rVV10 gives a S atom occupying a Se lattice site (SSe) (site 8 of 8) in Ga<sub>3</sub>In<sub>5</sub>Se<sub>8</sub> (space group Pm) (site fraction 1/16) a substitution energy E<sub>sub</sub> of -0.31 eV.

r2SCAN+rVV10 gives Pb substituting for Ta in Ta2Si (space group I4/mcm) (1 in 16) a substitution energy E<sub>sub</sub> of 3.88 eV.

HSE06 predicts that Ag substituting for Li in Li2O (space group Fm-3m) (1 in 32) (remark: doubtful: it includes the strain energy of another functional's geometry) has a substitution energy E<sub>sub</sub> of 4.24 eV.

HSE06 predicts that a Ru atom occupying a Rh lattice site (RuRh) in In<sub>3</sub>IrRhTi<sub>3</sub> (space group P3) (site fraction 1/6) (remark: doubtful: it includes the strain energy of another functional's geometry) has a substitution energy E<sub>sub</sub> of 0.39 eV.

LDA gives a Cd atom occupying an In lattice site (CdIn) in C<sub>2</sub>Hf<sub>4</sub>InZn (space group P-6m2) (site fraction 1/4) (remark: doubtful: it includes the strain energy of another functional's geometry) a substitution energy E<sub>sub</sub> of 0.76 eV.

PET-OMat-S (machine-learned potential) predicts that P substituting for S (site 2 of 3) in InGaS3 (space group P61) (1 in 18) has a substitution energy E<sub>sub</sub> of 1.96 eV.

vdW-DF-C09 predicts that Fe substituting for Ni in PtNiCu2 (space group I4/mmm) (1 in 8) (remark: doubtful: it includes the strain energy of another functional's geometry) has a substitution energy E<sub>sub</sub> of -0.12 eV.

AM05 predicts that a Co atom occupying a Ru lattice site (CoRu) in Ca<sub>2</sub>Ge<sub>2</sub>NiRu (space group P-4m2) (site fraction 1/4) (remark: doubtful: it includes the strain energy of another functional's geometry) has a substitution energy E<sub>sub</sub> of 0.18 eV.

r2SCAN+rVV10 predicts that a Mg atom occupying an Ag lattice site (MgAg) (next to 12 Ag) in Ag<sub>7</sub>Ni (space group Fm-3m) (site fraction 1/28) has a substitution energy E<sub>sub</sub> of -0.50 eV.

r2SCAN+SOC gives a B atom occupying an Al lattice site (BAl) in Al<sub>2</sub>InN<sub>6</sub>Sc<sub>3</sub> (space group Pmmm) (site fraction 1/8) (remark: doubtful: it includes the strain energy of another functional's geometry) a substitution energy E<sub>sub</sub> of 2.76 eV.

rVV10 gives a Ru atom occupying a Hf lattice site (RuHf) in hafnium triselenide (space group P2<sub>1</sub>/m) (site fraction 1/8) a substitution energy E<sub>sub</sub> of 4.21 eV.

HSE06 predicts that N substituting for O (site 2 of 3) in NaLi2AsO4 (space group Pmn21) (1 in 16) has a substitution energy E<sub>sub</sub> of 5.16 eV.

PET-MAD-S 1.6 (machine-learned potential) predicts that a Sb atom occupying a P lattice site (SbP) in PSSe<sub>2</sub>Y<sub>4</sub> (space group P2/m) (site fraction 1/4) has a substitution energy E<sub>sub</sub> of 1.60 eV.

r2SCAN+rVV10+SOC gives a Hf atom occupying a Ti lattice site (HfTi) in BNi<sub>2</sub>Rh<sub>4</sub>Ti<sub>2</sub> (space group I4/mmm) (site fraction 1/8) a substitution energy E<sub>sub</sub> of -0.66 eV.

r2SCAN gives a Pb atom occupying a Ni lattice site (PbNi) in nickel disilicide (space group Fm-3m) (site fraction 1/16) a substitution energy E<sub>sub</sub> of 6.74 eV.

vdW-DF2 gives Sc substituting for Ti in TiCo2Ga (space group Fm-3m) (1 in 8) (remark: doubtful: it includes the strain energy of another functional's geometry) a substitution energy E<sub>sub</sub> of 0.09 eV.

r2SCAN gives a Cl atom occupying a Te lattice site (ClTe) (site 4 of 4) in Pb<sub>7</sub>SSe<sub>2</sub>Te<sub>4</sub> (space group P1) (site fraction 1/8) (remark: doubtful: it includes the strain energy of another functional's geometry) a substitution energy E<sub>sub</sub> of -0.50 eV.

r2SCAN gives As substituting for Se in CdZnSSe (space group Pmn21) (1 in 8) a substitution energy E<sub>sub</sub> of 2.39 eV.

PBEsol predicts that Pb substituting for Si (site 5 of 5) in Sn3Si5C6Ge2 (space group P1) (1 in 10) (remark: doubtful: the cells may differ in a second way, such as a distortion that only some of them made, so their differences needn't come from the stated change) has a substitution energy E<sub>sub</sub> of 1.44 eV.

BEEF-vdW predicts that Cd substituting for Si in Fe2Si (space group P-3m1) (1 in 12) (remark: doubtful: it includes the strain energy of another functional's geometry) has a substitution energy E<sub>sub</sub> of 3.64 eV.

PBEsol predicts that an As atom occupying a Se lattice site (AsSe) (site 2 of 4) in Cd<sub>5</sub>PbSe<sub>6</sub> (space group R3) (site fraction 1/24) has a substitution energy E<sub>sub</sub> of 1.60 eV.

r2SCAN predicts that Hf substituting for Mg in MgCu2SiS4 (space group Pmn21) (1 in 4) has a substitution energy E<sub>sub</sub> of 2.50 eV.

PBEsol predicts that a Br atom occupying a S lattice site (BrS) in CdSTe<sub>2</sub>Zn<sub>2</sub> (space group Imm2) (site fraction 1/5) has a substitution energy E<sub>sub</sub> of 0.92 eV.

optB88-vdW gives a Zn atom occupying an Al lattice site (ZnAl) in AlHfLiPt (space group F-43m) (site fraction 1/8) (remark: doubtful: it includes the strain energy of another functional's geometry) a substitution energy E<sub>sub</sub> of 1.19 eV.